Computed values

compound; space group; theory; result
hexagonal dicobalt germanide; -; SCAN; volume 11.0 Å³ per atom
Al₇N₂P₃As₂; Cm; PBEsol; mean distance from the Al site to its first shell of neighbours 2.230 Å